Computed values

When CaCu6O8 [C2/m] is calculated with r2SCAN+U+rVV10, the calculated lowest direct bandgap is 0.80 eV. When CrOs2Ir4 [P63/mmc, hexagonal] is calculated with r2SCAN meta-GGA, the V/N is 14.0 Å3/atom. When Rb2K4Mg3Si3Te6Se6 [Cmm2, orthorhombic] is calculated with r2SCAN+rVV10, the magnetic moment per atom is 0.00 Bohr magnetons per atom. When Cu3PSe3S [Pmn21, orthorhombic] is calculated with r2SCAN meta-GGA, the crystal density is 5.21 g/cm3, the formation energy ΔEcp relative to the most competing phases is -2 meV/atom and the cohesion energy is 3.45 eV per atom. We ran r2SCAN meta-GGA on Sr8NiFe6RhO24 [P4/mmm] and found that its bulk modulus B0 is 158 GPa. We ran r2SCAN+rVV10 on RbAsS6 [P21/m, monoclinic] and found that its G is 5 GPa and its E is 12 GPa. We ran r2SCAN meta-GGA on ScZrSi3Cl [Cmcm, orthorhombic] and found that its G is 50 GPa and its E is 116 GPa. We ran r2SCAN meta-GGA on HfAl4Si2C6 [P-3m1, trigonal] and found that its formation energy from the elements is -0.31 eV per atom. When the (01-12) surface of Nd4O5Se [P-3m1] is calculated with RPBE (remark: on (01−12), C next to Nd, H to Nd and O), the activation barrier Ea for dissociating gaseous CH4 on the surface, calculated with the RPBE functional is 0.89 eV and the ETS for CH4 dissociation in RPBE is 0.89 eV. When YPt6O8 [Pm-3, cubic] (slab: large) is calculated with r2SCAN meta-GGA (remark: +0.62 eV and −0.62 eV on other faces), the r2SCAN adsorption energy of H relative to that of S is 0.30 eV. When FrSiON [Cmce, orthorhombic] is calculated with G₀W₀@r2SCAN, the calculated Eg^G₀W₀ is 3.68 eV. As measured, Lu2O2S (P-3m1) has a density of 9.02 g/cm³ (hexagonal). We ran r2SCAN+rVV10 on Lu2O2S [P-3m1] and found that its crystal density is 9.04 g/cm3, its formation energy ΔEcp relative to the most competing phases is -105 meV/atom and its cohesion energy is 7.11 eV per atom. When PbSn(BO3)2 [R-3, rhombohedral] is calculated with r2SCAN meta-GGA, the V/N is 12.1 Å3/atom. We ran r2SCAN+rVV10 on the (201) surface of Pd4PtIn2Al [Pbam] and found that its surface energy per unit area is 1.51 J/m2. When Ta3Si4N9 [P-6m2, hexagonal] is calculated with r2SCAN meta-GGA, the crystal density is 7.53 g/cm3, the formation energy ΔEcp relative to the most competing phases is 90 meV/atom, the cohesion energy is 6.56 eV per atom and the DOS at the Fermi level is 0.13 per eV per atom. We ran r2SCAN+rVV10 on La2PbBi [Cmcm, orthorhombic] and found that its bulk modulus B0 is 54 GPa. When Ta3Nb3Pb2 [P4mm, tetragonal] is calculated with r2SCAN meta-GGA, the magnetic moment per atom is 0.00 Bohr magnetons per atom. We ran r2SCAN+rVV10 on NaGaGe [P4/nmm, tetragonal] and found that its magnetic moment per atom is 0.00 Bohr magnetons per atom. We ran r2SCAN+rVV10 on Cs6OTe [P21/m, monoclinic] and found that its E_exf is 15.9 meV Å⁻². We ran r2SCAN meta-GGA on Y2HfN3 [Immm, orthorhombic] and found that its magnetic moment per atom is 0.00 Bohr magnetons per atom. We ran r2SCAN meta-GGA on Co2C [Pnnm, orthorhombic] and found that its magnetic moment per atom is 0.00 Bohr magnetons per atom. We ran r2SCAN meta-GGA on CsGdRu4Si4 [P4/mmm, tetragonal] and found that its bulk modulus B0 is 65 GPa. We ran r2SCAN+rVV10 on Bi9Te13 [Cm, monoclinic] and found that its crystal density is 6.20 g/cm3, its formation energy ΔEcp relative to the most competing phases is 85 meV/atom, its cohesion energy is 2.70 eV per atom and its DOS at the Fermi level is 0.12 per eV per atom. We ran r2SCAN meta-GGA on Nb6O13 [C2/m, monoclinic] and found that its formation energy from the elements is -2.80 eV per atom. We ran HSE06 hybrid DFT on Ag2CdGeTe4 [I-4, tetragonal] and found that its calculated lowest direct bandgap is 0.82 eV. We ran HSE06 hybrid DFT on Cs2Cd2AsI3 [P-4m2, tetragonal] and found that its calculated lowest direct bandgap is 2.31 eV and its calculated Eg^SOC is 2.12 eV. When Cd4Te3S [Pmm2, orthorhombic] is calculated with r2SCANh, the magnetic moment per atom is 0.00 Bohr magnetons per atom. When Sc5Hf3 [P-6m2, hexagonal] is calculated with DFT (PBEsol), the formation energy from the elements is 0.01 eV per atom. When the (010) K2CdZnP2 surface [Pmmn, orthorhombic] is calculated with r2SCAN meta-GGA, the surface energy per unit area is 0.42 J/m2. We ran r2SCAN+rVV10 on ZrOSe [P4/nmm, tetragonal] and found that its crystal density is 6.92 g/cm3, its formation energy ΔEcp relative to the most competing phases is 20 meV/atom and its cohesion energy is 6.51 eV per atom. When the (001) surface of Ra2Ba2O(O2)3 [P4/nmm] is calculated with r2SCAN meta-GGA, the E_vac − E_VBM (semilocal DFT) is 3.68 eV and the electron affinity Eea calculated with a semilocal XC functional is 1.48 eV. We ran HSE06 hybrid DFT on AsSeF [P21/c, monoclinic] and found that its calculated energy band gap is 2.35 eV.